Computed values

Q: What does AM05 give for strontium incorporated on the potassium sublattice (Sr_K) (site 1 of 2) in K2ScTlCl6 in R3 (1 in 8) (remark: doubtful: it includes the strain energy of another functional's geometry)?
A: The substitution energy is -0.10 eV.

Task: estimate the GGA-PBEsol result for lead incorporated on the sodium sublattice (Pb_Na) in Na2AgP in Cmcm (1 in 16).
Answer: substitution energy 1.28 eV

Task: estimate the HSE result for mercury incorporated on the indium sublattice (Hg_In) in delafossite silver indium oxide (1 in 7).
Answer: substitution energy 5.21 eV

Task: estimate the r²SCAN result for cadmium incorporated on the aluminum sublattice (Cd_Al) in LiCuAl2Se4 in I-42m (1 in 8).
Answer: substitution energy 1.61 eV

Q: What does HSE give for silicon incorporated on the gallium sublattice (Si_Ga) in InGeGaTe3 in P3m1 (1 in 4) (remark: doubtful: it includes the strain energy of another functional's geometry)?
A: The substitution energy is 0.94 eV.

Q: What does r²SCAN give for copper incorporated on the ruthenium sublattice (Cu_Ru) in SrRu2P2 in I4/mmm (1 in 10)?
A: The substitution energy is 1.52 eV.

Task: estimate the r²SCAN result for aluminum incorporated on the tin sublattice (Al_Sn) in TiV5Sn2 in P-4m2 (1 in 8).
Answer: substitution energy -0.14 eV

Q: What does GGA-PBEsol give for manganese incorporated on the magnesium sublattice (Mn_Mg) in MgYAu2 in P63/mmc (1 in 8)?
A: The substitution energy is 1.42 eV.

Task: estimate the MS0 result for aluminum incorporated on the boron sublattice (Al_B) (site 6 of 6) in B6As5Sb in Pm (1 in 24) (remark: doubtful: it includes the strain energy of another functional's geometry).
Answer: substitution energy 0.53 eV

Q: What does MS-B86bl give for bromine incorporated on the selenium sublattice (Br_Se) in W3Se2Te4 in P-6m2 (1 in 8) (remark: doubtful: it includes the strain energy of another functional's geometry)?
A: The substitution energy is 1.78 eV.

Task: estimate the vdW-DF3-opt1 result for tellurium incorporated on the zirconium sublattice (Te_Zr) in ZrS3 (zirconium trisulfide) in P21/m (1 in 8).
Answer: substitution energy 6.09 eV

Q: What does GGA-PBEsol give for chromium incorporated on the molybdenum sublattice (Cr_Mo) in scheelite-type calcium molybdate (1 in 4) (remark: doubtful: it relaxed to a cell whose proportions differ from the given one's by over 8%)?
A: The substitution energy is 1.32 eV.

Q: What does GAM give for Ge substituting for In in Ba2InSbO6 in Fm-3m (1 in 4) (remark: doubtful: it includes the strain energy of another functional's geometry)?
A: The substitution energy is 1.18 eV.

Task: estimate the rev-vdW-DF2 result for magnesium incorporated on the germanium sublattice (Mg_Ge) in GeS2 (germanium(IV) sulfide) in P42/nmc (1 in 8) (remark: doubtful).
Answer: substitution energy -0.23 eV

Task: estimate the mBEEF result for arsenic incorporated on the selenium sublattice (As_Se) (site 2 of 6) in MgCd2Se3 in Cm (1 in 12) (remark: doubtful: it includes the strain energy of another functional's geometry).
Answer: substitution energy 2.24 eV

Task: estimate the HSE result for Zr substituting for V in CsVN2 in Fd-3m (1 in 8) (remark: doubtful: it includes the strain energy of another functional's geometry).
Answer: substitution energy 0.82 eV

Q: What does optB86b-vdW give for lead incorporated on the yttrium sublattice (Pb_Y) (site 2 of 3) in Y3Sc2InN6 in Cm (1 in 6) (remark: doubtful: it includes the strain energy of another functional's geometry)?
A: The substitution energy is 5.94 eV.

Task: estimate the GGA-PBEsol result for thallium incorporated on the indium sublattice (Tl_In) in MgRh3In2 in P4/mmm (1 in 8).
Answer: substitution energy 1.12 eV

Q: What does PET-OMat-S (machine-learned potential) give for silicon incorporated on the germanium sublattice (Si_Ge) in Fe2AlGe in Fm-3m (1 in 8)?
A: The substitution energy is -0.93 eV.

Q: What does LDA give for B substituting for N in CaCo2Si2N in I4/mmm (1 in 5) (remark: doubtful: it includes the strain energy of another functional's geometry)?
A: The substitution energy is 3.85 eV.

Task: estimate the PET-OMat-S (machine-learned potential) result for Ni substituting for Pt in L12 CrPt3 in Pm-3m (1 in 24).
Answer: substitution energy 0.17 eV

Q: What does HSE give for copper incorporated on the aluminum sublattice (Cu_Al) (site 2 of 2) in Al4Zr2C5 in C2/m (1 in 12)?
A: The substitution energy is 3.71 eV.

Q: What does BEEF-vdW give for Cd substituting for Au in Pd2Au in I4/mmm (1 in 9) (remark: doubtful: it includes the strain energy of another functional's geometry)?
A: The substitution energy is -0.91 eV.

Task: estimate the r²SCAN+rVV10 result for sulfur incorporated on the boron sublattice (S_B) in CrB-type niobium monoboride (1 in 14).
Answer: substitution energy 1.88 eV

Task: estimate the rev-vdW-DF2 result for boron incorporated on the aluminum sublattice (B_Al) (site 3 of 3) in In2Ga2Al3N7 in Cm (1 in 6) (remark: doubtful: it includes the strain energy of another functional's geometry).
Answer: substitution energy 2.63 eV

Task: estimate the GGA-PBEsol result for silver incorporated on the cadmium sublattice (Ag_Cd) (site 2 of 5) in ordered Cd0.625Zn0.375S in P3m1 (1 in 15).
Answer: substitution energy 1.79 eV

Task: estimate the HSE result for ruthenium incorporated on the rhodium sublattice (Ru_Rh) in RhAsS in Pca21 (1 in 8) (remark: doubtful: it includes the strain energy of another functional's geometry).
Answer: substitution energy 1.52 eV

Q: What does SevenNet-l3i5 (machine-learned potential) give for Cu substituting for Fe in MnFe2Ni2 in R-3m (1 in 14)?
A: The substitution energy is 0.60 eV.

Q: What does r²SCAN+rVV10 give for lead incorporated on the strontium sublattice (Pb_Sr) (10-fold site) in Sr4OCl6 (strontium oxychloride) in P63mc (1 in 16)?
A: The substitution energy is 4.17 eV.

Q: What does GGA-PBEsol give for copper incorporated on the silver sublattice (Cu_Ag) in La3Ag2Al7 in R-3m (1 in 8)?
A: The substitution energy is 0.08 eV.

Task: estimate the HSE result for hafnium incorporated on the nickel sublattice (Hf_Ni) in Ni2B (dinickel boride) in I4/mcm (1 in 16) (remark: doubtful: it includes the strain energy of another functional's geometry).
Answer: substitution energy -0.69 eV

Q: What does r²SCAN+rVV10 give for Fe substituting for Co in Zr2Co6B in Fm-3m (1 in 24) (remark: doubtful: it includes the strain energy of another functional's geometry)?
A: The substitution energy is 0.52 eV.